Relaxed structures from a DFT study of Hf on C's site in C (Fd-3m)

They can include metastable forms and reference structures, such as a clean host or a free molecule. Learned potentials proposed many of the starting structures, and made any amorphous part.

A periodic cell (C255Hf, charge +1, net moment 1 μB), relaxed in DD-r2SCAN (17.3% exact exchange):
256
Lattice="-7.0916 7.0916 7.0916 7.0916 -7.0916 7.0916 7.0916 7.0916 -7.0916" pbc="T T T"
C 6.209 6.204 -6.201
C 7.091 5.319 -5.319
C 5.318 7.087 -5.315
C 6.205 4.433 -4.433
C 4.431 6.201 -4.431
C 7.973 6.203 -4.437
C 6.201 7.969 -4.429
C 8.854 5.319 -3.557
C 3.546 3.545 -3.546
C 7.091 3.549 -3.546
C 5.319 5.316 -3.547
C 7.088 7.087 -3.546
C 5.309 8.842 -3.536
C 6.208 2.662 -2.657
C 9.76 2.674 -2.652
C 4.436 4.431 -2.663
C 7.974 4.434 -2.661
C 6.203 6.201 -2.659
C 4.426 7.965 -2.654
C 10.644 1.777 -1.767
C 5.318 3.545 -1.774
C 8.861 3.551 -1.771
C 3.553 5.316 -1.781
C 7.088 5.317 -1.774
C 5.317 7.084 -1.768
C 3.542 8.859 -1.77
C 1.77 10.637 -1.771
C 7.095 1.794 -1.75
C 6.208 0.888 -0.882
C 9.762 0.893 -0.868
C 4.434 2.657 -0.888
C 7.978 2.671 -0.874
C 2.675 4.435 -0.902
C 6.205 4.431 -0.886
C 9.739 4.434 -0.893
C 4.435 6.201 -0.886
C 7.972 6.203 -0.888
C 2.658 7.973 -0.885
C 6.205 7.963 -0.873
C 4.428 9.744 -0.877
C 2.652 11.522 -0.879
C 0.003 -0.001 0.001
C 7.092 0 0.005
C 10.645 -0.002 0.011
C 1.773 1.771 0
C 5.319 1.772 0.001
C 8.863 1.775 0.008
C 12.41 1.765 0
C 3.549 3.544 -0.001
C 10.627 3.541 -0.005
C 7.09 3.55 0.005
C 1.789 5.312 -0.017
C 5.32 5.317 0.001
C 8.856 5.318 -0.004
C 3.553 7.092 0.001
C 7.089 7.084 0.006
C 1.774 8.863 -0.002
C 5.321 8.86 0.006
C 0.001 10.641 -0.002
C 3.543 10.637 0.003
C 1.77 12.41 0.002
C 0.961 4.356 0.811
C 6.204 -0.887 0.888
C 9.752 -0.889 0.892
C 0.887 0.883 0.886
C 4.435 0.883 0.885
C 7.976 0.885 0.89
C 11.522 0.879 0.892
C 2.673 2.647 0.892
C 6.205 2.66 0.887
C 9.743 2.654 0.89
C 4.437 4.43 0.886
C 7.974 4.434 0.888
C 2.68 6.204 0.889
C 6.207 6.202 0.89
C 0.881 7.985 0.891
C 4.44 7.98 0.89
C 2.662 9.754 0.889
C 0.886 11.526 0.887
C 7.09 -1.773 1.773
C 10.638 -1.774 1.776
C 1.771 -0.001 1.77
C 5.319 -0.001 1.77
C 8.858 -0.007 1.775
C 10.613 1.747 1.777
C -0.002 1.765 1.774
C 3.552 1.766 1.77
C 7.09 1.773 1.772
C 1.786 3.533 1.774
C 5.321 3.546 1.772
C 8.859 3.544 1.773
C 3.558 5.318 1.778
C 7.091 5.319 1.774
C 1.848 7.134 1.796
C 5.325 7.092 1.776
C 0.004 8.878 1.768
C 3.573 8.887 1.775
C -1.774 10.64 1.773
C 1.774 10.641 1.772
Hf -0.175 5.633 1.947
C -0.872 7.996 2.645
C 2.658 -2.657 2.655
C 6.207 -2.657 2.657
C 9.75 -2.66 2.659
C 4.429 -0.886 2.653
C 7.974 -0.89 2.658
C 2.658 0.883 2.654
C 6.203 0.887 2.655
C 9.737 0.872 2.66
C 0.887 2.643 2.666
C 11.478 2.612 2.658
C 4.436 2.659 2.656
C 7.975 2.659 2.658
C 2.681 4.431 2.67
C 6.207 4.435 2.657
C 9.741 4.426 2.661
C 4.446 6.209 2.666
C 7.976 6.204 2.66
C 2.716 8.028 2.674
C 0.893 9.761 2.662
C -1.042 4.179 2.814
C 1.219 6.422 2.937
C 3.55 -3.539 3.542
C 5.315 -1.771 3.538
C 8.863 -1.775 3.544
C 3.537 0 3.534
C 7.088 0.001 3.539
C 10.632 -0.008 3.547
C 1.772 1.765 3.546
C 5.317 1.778 3.536
C 8.858 1.768 3.543
C 3.556 3.544 3.55
C 10.62 3.531 3.549
C 7.091 3.551 3.539
C 5.326 5.32 3.549
C 8.862 5.317 3.546
C -1.773 8.863 3.545
C -0.01 3.476 3.597
C -1.807 5.273 3.579
C 1.865 5.32 3.628
C 0.056 7.145 3.617
C 3.58 7.102 3.566
C 1.792 8.89 3.557
C 4.426 -2.656 4.42
C 7.978 -2.661 4.427
C 2.638 -0.887 4.411
C 6.198 -0.883 4.418
C 9.75 -0.891 4.429
C 0.88 0.879 4.434
C 4.421 0.894 4.413
C 7.974 0.889 4.424
C 2.658 2.659 4.43
C 6.204 2.672 4.417
C 9.741 2.652 4.436
C 4.444 4.435 4.438
C 7.977 4.432 4.432
C 6.211 6.206 4.435
C -2.656 7.973 4.428
C 4.451 7.986 4.443
C -0.886 2.612 4.477
C -2.69 4.418 4.462
C 0.893 4.426 4.454
C -0.868 6.193 4.452
C 2.729 6.208 4.501
C 0.912 8.027 4.484
C 5.315 -3.548 5.308
C 8.865 -3.547 5.315
C 3.509 -1.772 5.281
C 7.086 -1.773 5.306
C 1.761 -0.002 5.311
C 5.298 0.011 5.284
C 8.863 0 5.311
C -0.004 1.747 5.343
C 3.54 1.777 5.312
C 7.089 1.796 5.292
C -1.777 3.531 5.336
C 1.777 3.541 5.329
C 5.323 3.552 5.315
C -3.559 5.314 5.332
C 0.009 5.311 5.335
C 7.095 5.32 5.32
C -5.318 7.091 5.318
C -1.77 7.09 5.32
C 5.331 7.092 5.327
C -3.545 8.863 5.317
C 3.583 5.319 5.355
C 1.796 7.1 5.352
C 4.363 -0.884 6.135
C 6.19 0.936 6.148
C 4.434 -4.432 6.206
C 7.972 -4.445 6.191
C 6.194 -2.661 6.183
C 7.975 -0.887 6.184
C 2.641 0.893 6.194
C 0.883 2.654 6.213
C 4.425 2.673 6.195
C 7.975 2.662 6.202
C -0.888 4.426 6.215
C 2.666 4.434 6.216
C 6.209 4.435 6.206
C -6.204 6.205 6.206
C -2.66 6.201 6.207
C 0.894 6.207 6.219
C 4.453 6.205 6.226
C -4.431 7.976 6.204
C 5.236 -1.771 6.999
C 7.068 0.042 7.017
C 7.09 -3.559 7.078
C 3.512 0.008 7.068
C 1.765 1.775 7.093
C 5.307 1.799 7.073
C 0 3.544 7.097
C 3.543 3.551 7.095
C -1.773 5.317 7.094
C 1.776 5.318 7.1
C 5.329 5.319 7.102
C -3.545 7.091 7.091
C 5.928 -0.67 7.646
C 6.198 -4.449 7.977
C 4.41 -2.666 7.971
C 2.645 -0.884 7.97
C 0.883 0.885 7.979
C 4.38 0.936 7.952
C -0.885 2.659 7.981
C 2.646 2.671 7.978
C 6.202 2.669 7.971
C -2.66 4.432 7.979
C 0.884 4.434 7.982
C 4.433 4.434 7.981
C -4.433 6.205 7.976
C 5.248 0.053 8.808
C 5.267 -3.615 8.874
C 3.529 -1.78 8.855
C 1.767 0 8.864
C 0 1.773 8.866
C 3.522 1.794 8.86
C -1.767 3.551 8.865
C 1.767 3.55 8.866
C -3.547 5.32 8.861
C 4.412 -0.898 9.733
C 2.654 0.888 9.747
C 4.43 2.662 9.747
C -0.882 0.887 9.752
C -2.645 2.672 9.752
C 0.886 2.66 9.751
C 0.003 -0.001 10.637
C 3.544 -0.002 10.635
C -1.764 1.778 10.638
C 1.772 1.772 10.637
C 0 3.546 10.635
C 2.657 -0.89 11.524
C 0.887 0.883 11.521
C -0.883 2.659 11.52
C 2.66 2.657 11.521
C 0.002 1.766 12.404
C -0.881 0.883 13.298

A periodic cell (C255Hf), relaxed in DD-r2SCAN (17.3% exact exchange):
256
Lattice="-7.0916 7.0916 7.0916 7.0916 -7.0916 7.0916 7.0916 7.0916 -7.0916" pbc="T T T"
C 7.09 5.32 -5.319
C 5.317 7.092 -5.316
C 6.204 4.432 -4.433
C 4.433 6.207 -4.431
C 3.55 3.549 -3.547
C 5.32 5.319 -3.548
C 3.553 7.101 -3.544
C 2.668 2.667 -2.658
C 4.435 4.433 -2.662
C 7.974 4.431 -2.663
C 2.676 6.225 -2.66
C 6.205 6.204 -2.664
C 4.435 7.982 -2.661
C 2.659 9.752 -2.659
C 9.732 2.656 -2.649
C 3.547 1.774 -1.773
C 5.319 3.537 -1.782
C 8.855 3.545 -1.771
C 1.797 3.568 -1.766
C 3.553 5.325 -1.776
C 7.092 5.312 -1.783
C 1.778 7.103 -1.771
C 5.321 7.09 -1.779
C 3.546 8.867 -1.774
C 10.549 1.753 -1.709
C 2.66 0.89 -0.885
C 6.199 0.885 -0.885
C 4.432 2.657 -0.888
C 7.967 2.655 -0.882
C 2.671 4.442 -0.881
C 6.203 4.414 -0.906
C 0.893 6.223 -0.878
C 4.436 6.201 -0.896
C 2.659 7.982 -0.889
C 9.687 0.887 -0.828
C 0.927 2.681 -0.844
C 3.544 0 -0.001
C 7.079 -0.001 0.007
C 10.615 -0.006 0.025
C 1.79 1.78 0.019
C 5.315 1.771 0
C 8.829 1.769 0.032
C 3.549 3.545 0.002
C 7.087 3.537 -0.006
C 0.005 3.568 0.025
C 1.776 5.326 0.005
C 5.321 5.287 -0.034
C 0 7.103 0.007
C 3.545 7.091 -0.008
C 1.767 8.867 -0.005
C 6.204 6.148 0.824
C 2.657 -0.886 0.886
C 6.2 -0.884 0.888
C 9.74 -0.891 0.9
C 13.292 -0.887 0.888
C 0.886 0.89 0.888
C 4.43 0.886 0.887
C 7.957 0.887 0.905
C 11.515 0.885 0.897
C -0.886 2.667 0.897
C 2.668 2.659 0.897
C 6.201 2.656 0.887
C 9.744 2.657 0.894
C 0.89 4.442 0.9
C 4.433 4.425 0.881
C 7.982 4.419 0.877
C -0.889 6.225 0.905
C 2.659 6.208 0.888
C 0.882 7.982 0.888
C 4.434 7.968 0.869
C 2.649 9.743 0.877
C -0.888 9.752 0.887
C 0.884 11.525 0.886
C 5.337 7.028 1.686
C 3.545 -1.772 1.774
C 7.092 -1.765 1.774
C 10.637 -1.775 1.778
C 1.771 0 1.772
C 5.315 0.001 1.775
C 8.857 0.004 1.782
C -0.002 1.774 1.776
C 3.549 1.773 1.777
C 7.081 1.772 1.782
C 10.633 1.774 1.779
C -1.775 3.549 1.779
C 1.774 3.545 1.778
C 5.316 3.541 1.771
C 8.865 3.541 1.774
C -0.005 5.325 1.782
C 3.542 5.314 1.771
C 7.097 5.294 1.752
C -1.773 7.101 1.782
C 1.764 7.091 1.774
C -0.002 8.867 1.775
C 3.538 8.862 1.767
C -1.774 10.633 1.777
C 1.771 10.637 1.774
C 9.757 -2.653 2.662
C 2.649 -2.65 2.667
C 6.214 -2.641 2.663
C 0.883 -0.884 2.659
C 4.431 -0.883 2.66
C 7.981 -0.876 2.664
C -0.888 0.887 2.66
C 2.659 0.886 2.659
C 6.2 0.889 2.664
C 9.75 0.89 2.663
C -2.659 2.658 2.662
C 0.884 2.657 2.661
C 4.432 2.657 2.661
C 7.975 2.658 2.662
C -0.891 4.433 2.663
C 2.652 4.425 2.662
C 6.205 4.423 2.652
C -2.659 6.207 2.662
C 0.875 6.201 2.664
C 4.428 6.192 2.657
C -0.89 7.982 2.664
C 2.64 7.968 2.663
C -2.658 9.75 2.661
C 0.882 9.751 2.66
C 3.538 -3.539 3.548
C 1.767 -1.768 3.543
C 5.321 -1.763 3.55
C 8.895 -1.739 3.55
C -0.002 0 3.543
C 3.546 0.001 3.544
C 7.092 0.007 3.549
C -1.773 1.772 3.546
C 1.772 1.771 3.544
C 5.318 1.773 3.547
C 8.863 1.775 3.548
C -3.543 3.542 3.547
C -0.011 3.537 3.547
C 3.542 3.541 3.545
C 7.09 3.544 3.545
C -1.777 5.319 3.548
C 1.737 5.287 3.55
C 5.309 5.306 3.538
C -3.545 7.092 3.545
C -0.008 7.09 3.549
C -1.774 8.864 3.547
C 1.762 8.861 3.55
C -0.002 10.636 3.544
C 7.154 -3.459 3.566
C 3.458 7.028 3.566
C 4.434 -2.641 4.442
C 8.035 -2.597 4.432
C 2.659 -0.884 4.429
C 6.209 -0.874 4.438
C 0.887 0.885 4.427
C 4.435 0.889 4.429
C 7.978 0.892 4.434
C -0.891 2.655 4.43
C 2.658 2.656 4.429
C 6.204 2.659 4.432
C -2.662 4.432 4.433
C 0.866 4.414 4.432
C 4.423 4.423 4.434
C 7.978 4.431 4.429
C 2.596 6.148 4.432
C -0.893 6.204 4.434
C 6.186 6.189 4.415
C -2.66 7.978 4.432
C 0.873 7.973 4.438
C -0.89 9.747 4.429
C 6.407 -4.12 4.635
C 4.119 7.775 4.635
C 3.545 -1.765 5.32
C 7.105 -1.741 5.333
C 1.778 -0.001 5.308
C 5.321 0.007 5.32
C 0 1.77 5.312
C 3.553 1.772 5.309
C 7.09 1.776 5.319
C -1.776 3.544 5.318
C 1.765 3.537 5.316
C 5.317 3.544 5.319
C 8.862 3.547 5.319
C -3.548 5.32 5.319
C -0.012 5.312 5.32
C 3.523 5.294 5.326
C 7.086 5.321 5.315
C -1.778 7.092 5.319
C 1.74 7.078 5.333
C -0.008 8.861 5.32
C 7.144 -5.25 5.373
C 5.337 -3.459 5.383
C 5.249 7.038 5.373
C 6.186 -6.187 6.221
C 4.428 -4.429 6.218
C 2.659 -2.66 6.203
C 0.893 -0.894 6.188
C 4.436 -0.876 6.21
C -0.883 0.881 6.194
C 2.676 0.887 6.186
C 6.205 0.892 6.207
C -2.66 2.659 6.202
C 0.89 2.655 6.195
C 4.433 2.658 6.204
C 7.974 2.661 6.203
C -4.434 4.433 6.205
C -0.892 4.431 6.203
C 2.648 4.419 6.21
C 6.2 4.431 6.206
C -2.662 6.208 6.203
C 0.868 6.198 6.213
C 4.409 6.163 6.247
C 6.204 -2.597 6.263
C 7.086 -7.088 7.089
C 5.309 -5.31 7.105
C 3.542 -3.543 7.097
C 1.776 -1.777 7.085
C 5.321 -1.739 7.123
C 0.013 -0.014 7.06
C 3.553 0.004 7.086
C -1.771 1.77 7.082
C 1.803 1.769 7.058
C 5.32 1.775 7.092
C -3.546 3.545 7.091
C 0 3.545 7.084
C 3.545 3.541 7.094
C 7.09 3.547 7.091
C -5.322 5.321 7.09
C -1.777 5.324 7.087
C 1.764 5.314 7.097
C 5.311 5.3 7.111
C 0.943 0.887 7.916
C 4.433 -2.653 7.986
C 2.671 -0.891 7.969
C 4.435 0.89 7.978
C -0.878 2.656 7.96
C 2.666 2.657 7.973
C -2.653 4.442 7.969
C 0.882 4.431 7.979
C 4.431 4.422 7.989
C 1.797 -0.006 8.843
C 0.063 1.753 8.778
C 3.549 -1.775 8.866
C 3.55 1.774 8.862
C 1.777 3.549 8.862
C -1.772 3.552 8.858
C -0.685 0.684 9.439
C 0.927 -0.928 9.729
C 2.668 0.885 9.744
C -2.723 2.721 9.689
C 0.898 2.662 9.748
C 2.668 -2.67 9.751
C 1.79 -1.792 10.631
C 0.053 -0.054 10.569
C 1.784 1.782 10.629
Hf -1.521 1.52 10.891
C 2.66 -0.887 11.52
C 0.901 0.904 11.506
C 1.769 0.004 12.407
C 0.879 -0.88 13.291

A periodic cell (C255Hf, charge -1, net moment 1 μB), relaxed in DD-r2SCAN (17.3% exact exchange):
256
Lattice="-7.0916 7.0916 7.0916 7.0916 -7.0916 7.0916 7.0916 7.0916 -7.0916" pbc="T T T"
C 7.083 5.325 -5.319
C 6.202 4.433 -4.432
C 4.433 6.207 -4.431
C 3.55 3.547 -3.544
C 7.086 3.547 -3.547
C 5.318 5.32 -3.546
C 3.554 7.1 -3.544
C 2.668 2.663 -2.656
C 4.435 4.433 -2.66
C 7.97 4.437 -2.663
C 2.676 6.222 -2.659
C 6.203 6.207 -2.66
C 4.435 7.982 -2.659
C 2.661 9.749 -2.66
C 3.549 1.774 -1.773
C 5.32 3.54 -1.779
C 8.859 3.546 -1.776
C 1.795 3.559 -1.764
C 3.553 5.325 -1.772
C 7.089 5.316 -1.778
C 1.779 7.1 -1.772
C 5.32 7.093 -1.773
C 3.547 8.866 -1.773
C 10.586 1.743 -1.732
C 2.664 0.89 -0.885
C 6.202 0.887 -0.887
C 13.29 0.892 -0.887
C 4.434 2.659 -0.887
C 7.972 2.656 -0.885
C 2.671 4.439 -0.881
C 6.204 4.419 -0.899
C 0.893 6.218 -0.88
C 4.436 6.204 -0.888
C 2.658 7.982 -0.888
C 9.705 0.886 -0.848
C 0.931 2.659 -0.848
C 3.545 0.007 -0.005
C 7.085 0.001 0.005
C 10.627 -0.01 0.016
C 1.795 1.778 0.021
C 5.318 1.773 0
C 8.841 1.768 0.021
C 3.551 3.545 0.005
C 7.091 3.539 -0.005
C 0.009 3.556 0.016
C 1.777 5.324 0.005
C 5.323 5.295 -0.021
C -0.001 7.098 0.005
C 3.548 7.094 0.002
C 1.749 8.869 -0.021
C 6.205 6.158 0.847
C 2.614 9.751 0.848
C 2.652 -0.874 0.881
C 6.202 -0.88 0.885
C 9.746 -0.891 0.896
C 13.292 -0.888 0.889
C 0.887 0.891 0.888
C 4.432 0.889 0.887
C 7.965 0.888 0.899
C 11.521 0.884 0.889
C -0.885 2.662 0.889
C 2.671 2.658 0.899
C 6.204 2.657 0.887
C 9.75 2.655 0.888
C 0.89 4.437 0.896
C 4.435 4.426 0.885
C 7.984 4.42 0.881
C -0.888 6.218 0.899
C 2.662 6.208 0.892
C 0.88 7.981 0.885
C 4.438 7.984 0.887
C 0.874 11.53 0.881
C 5.349 7.037 1.731
C 3.494 8.895 1.732
C 7.091 -1.767 1.776
C 10.639 -1.776 1.778
C 3.532 -1.749 1.764
C 1.766 0.008 1.772
C 5.317 0.004 1.773
C 8.861 0.002 1.778
C 12.408 0.001 1.773
C -0.002 1.774 1.773
C 3.551 1.774 1.779
C 7.086 1.771 1.779
C 10.638 1.771 1.773
C -1.772 3.545 1.773
C 1.775 3.544 1.778
C 5.32 3.541 1.773
C 8.871 3.538 1.772
C -0.002 5.322 1.778
C 3.545 5.313 1.776
C 7.104 5.295 1.764
C -1.772 7.097 1.779
C 1.768 7.091 1.776
C -0.004 8.866 1.773
C -1.775 10.632 1.779
C 1.749 10.65 1.764
C 6.427 7.754 2.452
C 9.758 -2.654 2.663
C 2.606 -2.606 2.659
C 6.204 -2.642 2.665
C 0.869 -0.869 2.66
C 4.428 -0.877 2.657
C 7.983 -0.878 2.663
C -0.891 0.89 2.66
C 2.657 0.89 2.66
C 6.203 0.889 2.662
C 9.753 0.888 2.661
C -2.656 2.656 2.66
C 0.884 2.658 2.661
C 4.434 2.657 2.662
C 7.979 2.656 2.66
C -0.889 4.43 2.661
C 2.654 4.424 2.663
C 6.209 4.422 2.657
C -2.657 6.204 2.66
C 0.878 6.2 2.663
C 4.432 6.188 2.665
C 8.03 6.151 2.659
C -0.889 7.98 2.662
C 2.644 7.978 2.666
C -2.658 9.749 2.662
C 0.877 9.755 2.657
C 3.483 -3.482 3.514
C 5.318 -1.761 3.546
C 1.743 -1.743 3.541
C -0.009 0.009 3.544
C 3.544 0.005 3.545
C 7.093 0.005 3.547
C -1.773 1.773 3.546
C 1.77 1.773 3.546
C 5.318 1.773 3.546
C 8.866 1.773 3.546
C -3.538 3.537 3.544
C -0.009 3.537 3.548
C 3.544 3.541 3.547
C 7.093 3.541 3.545
C -1.773 5.317 3.546
C 5.318 5.306 3.546
C 7.154 7.027 3.514
C -3.542 7.09 3.545
C -0.005 7.09 3.547
C -1.773 8.865 3.546
C 1.762 8.865 3.546
C 7.154 -3.482 3.578
C 8.893 -1.743 3.551
C 1.743 5.289 3.551
C 3.483 7.027 3.578
C 4.432 -2.642 4.427
C 8.03 -2.606 4.433
C 2.654 -0.878 4.429
C 6.209 -0.877 4.435
C 0.884 0.888 4.431
C 4.434 0.889 4.43
C 7.979 0.89 4.432
C -0.891 2.656 4.432
C 2.657 2.656 4.432
C 6.203 2.657 4.43
C -2.658 4.43 4.431
C 0.869 4.415 4.432
C 4.428 4.422 4.435
C 7.983 4.424 4.429
C -4.425 6.2 4.429
C -0.89 6.204 4.432
C 2.606 6.151 4.433
C 6.204 6.188 4.427
C -2.658 7.98 4.43
C 0.877 7.974 4.435
C -0.889 9.749 4.43
C 2.644 9.751 4.426
C 6.427 -4.208 4.64
C 4.21 7.754 4.64
C 3.545 -1.767 5.316
C 7.104 -1.749 5.328
C 1.775 0.002 5.314
C 5.32 0.004 5.319
C -0.002 1.771 5.319
C 3.551 1.771 5.313
C 7.086 1.774 5.313
C -1.775 3.545 5.319
C 1.766 3.538 5.32
C 5.317 3.541 5.319
C 8.861 3.544 5.314
C -3.545 5.322 5.314
C -0.008 5.312 5.32
C 3.532 5.295 5.328
C 7.091 5.313 5.316
C -5.315 7.091 5.316
C -1.775 7.097 5.313
C 1.749 7.079 5.328
C -0.004 8.863 5.319
C 7.142 -5.289 5.36
C 5.349 -3.492 5.362
C 5.287 7.037 5.362
C 4.438 -4.438 6.205
C 2.662 -2.662 6.2
C 6.205 -2.612 6.245
C 0.89 -0.891 6.196
C 4.435 -0.88 6.207
C -0.885 0.884 6.203
C 2.671 0.888 6.193
C 6.204 0.889 6.205
C -2.662 2.662 6.203
C 0.887 2.655 6.204
C 4.432 2.657 6.205
C 7.965 2.658 6.193
C -4.437 4.437 6.196
C -0.891 4.434 6.203
C 2.652 4.42 6.211
C 6.202 4.426 6.207
C -2.659 6.218 6.193
C 0.874 6.199 6.211
C 4.431 6.158 6.245
C 7.088 -7.09 7.09
C 5.318 -5.319 7.091
C 3.548 -3.548 7.09
C 1.777 -1.778 7.087
C 5.323 -1.749 7.114
C 0.009 -0.01 7.076
C 3.551 0.001 7.087
C -1.773 1.773 7.093
C 1.795 1.768 7.071
C 5.318 1.773 7.092
C -0.003 3.544 7.094
C 3.545 3.539 7.097
C 7.085 3.545 7.087
C -3.556 3.556 7.076
C -5.324 5.324 7.087
C -1.778 5.343 7.07
C 1.767 5.314 7.097
C 5.313 5.295 7.114
C 0.931 0.886 7.94
C -2.66 4.479 7.939
C 4.436 -2.658 7.98
C 2.671 -0.893 7.973
C 4.434 0.887 7.979
C -0.894 2.654 7.979
C 2.664 2.656 7.977
C 6.202 2.659 7.979
C 0.883 4.43 7.983
C 4.433 4.419 7.991
C 0.051 1.743 8.824
C -1.804 3.6 8.822
C 3.553 -1.779 8.864
C 1.795 -0.013 8.856
C 3.549 1.771 8.865
C 1.777 3.546 8.868
C -2.882 2.884 9.544
C 2.668 0.883 9.748
C 2.676 -2.677 9.751
C 0.901 2.659 9.758
C 1.802 -1.803 10.632
Hf -1.773 1.773 10.638
C 1.783 1.773 10.638
C 0.901 0.887 11.518
C 0.883 -0.884 13.292
